Calculated properties

According to DFT (r2SCAN), Ca6Au2Ga (space group Fmmm) has a plasma energy of 2.98 eV, a √⟨v_F²⟩ of 4.43 ×10⁵ m/s, a figure of merit ρ0λ of 26.9 ×10⁻¹⁶ Ω m², a minimum plasma frequency of 2.22 eV, a maximum Drude plasma frequency of 3.96 eV and a best-axis ρλ of 17.1 ×10⁻¹⁶ Ω m².
According to r2SCAN+rVV10, antifluorite K2PtCl6 has an average atomic basin volume of potassium from Bader analysis of 21.1 Å³, an average atomic basin volume of platinum from Bader analysis of 14.1 Å³ and an average atomic basin volume of chlorine from Bader analysis of 28.2 Å³.
At the DFT (r2SCAN) level, Sr2Pb (space group Pnma) shows a hole effective mass along the a axis of 0.11 m0, a hole effective mass along the b axis of 1.6 m0 and a c-axis hole mass mh,c of 1.8 m0.
At the DFT (r2SCAN) level, Ba4Pd2Pt (space group I-42d) shows a principal EFG component Vzz at the Ba site of -3.58 ×10²¹ V/m², an asymmetry parameter of the electric field gradient at Ba of 0.06, an absolute value of the nuclear quadrupole coupling constant of barium of 20.4 MHz, a highest NQR transition frequency for Ba of 10.2 MHz, a principal EFG component Vzz at the Pd site of -4.48 ×10²¹ V/m² and an asymmetry parameter of the electric field gradient at Pd of 0.05.
At the r2SCAN+U level, Sr6NiRu2O12 (space group C2/m) shows a hole effective mass along the b axis of 2.7 m0 and a hole effective mass mh* at 26° from the (001) normal of 27 m0.
At the DFT (r2SCAN) level, NbCrP (space group Pnma) (remark: metallic, and in good metals electrons carry most of the heat) shows a bulk-to-shear modulus ratio of 1.61, a speed of longitudinal sound waves of 7.39 km/s, a shear wave velocity of 4.31 km/s, a vm of 4.78 km/s, a ΘD of 596 K and a minimum lattice thermal conductivity κ_min of 1.6 W/(m K).
According to r2SCAN+U, CuTi3Sn2(PO4)6 (space group P1) has a Js of 0.025 T.
At the DFT (r2SCAN) level, Ca6Mg5Al (space group Immm) shows a principal EFG component Vzz at the Al site of -0.13 ×10²¹ V/m², an asymmetry parameter of the electric field gradient at Al of 0.09, an absolute value of the nuclear quadrupole coupling constant of aluminum of 0.460 MHz and a highest NQR transition frequency for Al of 0.138 MHz.
According to hybrid DFT (HSE06), RbPuGeTe3 (space group P21/m) has a calculated direct band gap of 1.13 eV.
According to DFT (r2SCAN), LaNbSi (space group I4/mmm) has a magnetic moment per atom of 0.0 μ_B/atom.
According to r2SCAN+rVV10, C10H6Cl3NO2S (space group P-1) has a principal EFG component Vzz at the N site of -9.01 ×10²¹ V/m², an asymmetry parameter of the electric field gradient at N of 0.03, an absolute value of the nuclear quadrupole coupling constant of nitrogen of 4.45 MHz, a highest NQR transition frequency for N of 3.37 MHz, a principal EFG component Vzz at the S site of 19.7 ×10²¹ V/m² and an asymmetry parameter of the electric field gradient at S of 0.39.
At the DFT (r2SCAN) level, Sr2IrTaO6 (space group Fm-3m) shows a closest Ta–O contact distance of 1.97 angstrom, a closest Ir–O contact distance of 2.02 angstrom and a closest Sr–O contact distance of 2.82 angstrom.
According to DFT (r2SCAN), Na2Au2Zn (space group Immm) has a principal EFG component Vzz at the Na site of -0.73 ×10²¹ V/m², an asymmetry parameter of the electric field gradient at Na of 0.88, an absolute value of the nuclear quadrupole coupling constant of sodium of 1.85 MHz, a highest NQR transition frequency for Na of 1.04 MHz, a principal EFG component Vzz at the Zn site of -8.22 ×10²¹ V/m² and an asymmetry parameter of the electric field gradient at Zn of 0.96.
At the r2SCAN+rVV10 level, NpBrCl2 (space group Cc) shows an electron band mass of 17.00 m0.
According to DFT (r2SCAN), SrPbHf2O6 (space group Imm2) has a me* (DOS) of 0.93 m0, an electron effective density of states (Nc) at 300 K of 2.3e+19 per cm³, an energy offset of the second conduction band from the first of 0.51 eV, a hole effective mass of 2.3 m0, an effective hole mass for density of states calculations of 4.1 m0 and a 300 K effective density of valence-band states NV of 2.1e+20 per cm³.
At the DFT (r2SCAN) level, CsCdPdF5 (space group Imma) shows a closest Pd–F contact distance of 1.97 angstrom, a closest Cd–F contact distance of 2.21 angstrom and a closest Cs–F contact distance of 3.05 angstrom.
According to DFT (r2SCAN), ScRu2Ge2 (space group I4/mmm) has a principal EFG component Vzz at the Sc site of -4.13 ×10²¹ V/m², an asymmetry parameter of the electric field gradient at Sc of 0.00, an absolute value of the nuclear quadrupole coupling constant of scandium of 22.0 MHz, a highest NQR transition frequency for Sc of 4.71 MHz, a principal EFG component Vzz at the Ru site of 5.50 ×10²¹ V/m² and an asymmetry parameter of the electric field gradient at Ru of 0.00.
At the hybrid DFT (HSE06) level, KCuMoCl6 (space group C2/c) shows a calculated electronic band gap of 1.6 eV.
According to DFT (r2SCAN), LaRuSn2 (space group Cmcm) has a La 5d orbital occupancy per atom of 2.2, a centroid of the occupied La 5d PDOS (EF = 0) of -2.35 eV, a La 4f orbital occupancy per atom of 0.2, a centroid of the occupied La 4f PDOS (EF = 0) of -1.53 eV, a Ru 4d orbital occupancy per atom of 7.5 and a centroid of the occupied Ru 4d PDOS (EF = 0) of -1.81 eV.
According to DFT (r2SCAN), Ba6IrCu2 (space group Pnnm) has a principal EFG component Vzz at the Cu site of 1.00 ×10²¹ V/m², an asymmetry parameter of the electric field gradient at Cu of 0.13, an absolute value of the nuclear quadrupole coupling constant of copper of 5.34 MHz and a highest NQR transition frequency for Cu of 2.67 MHz.
At the DFT (r2SCAN) level, LaAuN (space group P4/nmm) shows a N(EF) with SOC of 0.29 per eV per atom.
According to DFT (r2SCAN), CaLaPd2Pt6B2 (space group P6/mmm) has an enthalpy of formation of -0.8 eV/atom.
According to r2SCAN+rVV10, Cs3Tb2YTe6 (space group C2/m) has a mean atomic volume of 39 Å³/atom.
At the DFT (r2SCAN) level, Ni7Ir3Si4 (space group C2/m) shows an ε2 at 3 eV excluding the intraband (Drude) term of 12 and an ε2 at 5 eV excluding the intraband (Drude) term of 7.5.